DFT results

Within r2SCAN, nickel incorporated on the iridium sublattice (NiIr) (site 2 of 3) in Ir4 La2 Mg1 Si3 (space group C222) (1-in-12 replacement) is found to have an a of 5.903 angstrom, a cell length b of 5.875 angstrom, a cell parameter along the c axis of 10.36 angstrom, an average distance from the impurity site to the 4 nearest atoms of 2.395 angstrom and a relative change in mean atomic volume of -0.482 %.

Within PBEsol, gold incorporated on the ruthenium sublattice (AuRu) in L12 NbRu3 (1-in-24 replacement) is found to have a density of states N(E) averaged over approximately EF ± 0.4 eV of 1.020 states/eV per atom.

A neutral Ni interstitial in La2Ni3Zn5 (space group P-4m2) (30-atom cell, from the pure elements) was studied in PET-OMat-S (machine-learned potential), where its E_form equals 0.25 eV.

Within r2SCAN, the (11-20) surface of C3 Mo2 Zr2 (space group R3m) (7.9 Å slab) is found to have an average nearest-neighbor distance ⟨dNN⟩ of 2.088 angstrom, a film thickness (nucleus to nucleus) of 6.621 angstrom and a smallest interatomic separation of 1.970 angstrom.

Within PBEsol, the (110) surface of Mn1 Ni2 Zn1 (space group Fm-3m) (8.0 Å slab) (remark: doubtful) is found to have a spin polarisation in the vicinity of the Fermi level of -26.20 %.

K1 La2 Na1 O12 Sn4 (space group I4/mmm) was studied in r2SCAN, where its volume equals 13.3 Å³/atom.

Within r2SCAN, cadmium incorporated on the ruthenium sublattice (CdRu) in RuO2 (ruthenia) (space group P42/mnm) (Cd doping level: 6.25%) is found to have an a of 4.515 angstrom, a cell parameter along the c axis of 3.112 angstrom, an average distance from the impurity site to the 6 nearest atoms of 2.173 angstrom and a relative change in mean atomic volume of 1.719 %.

Cu2 V1 (space group P6/mmm) was studied in OFR2 (remark: doubtful: it includes the strain energy of another functional's geometry), where its enthalpy of formation equals 0.07 eV/atom.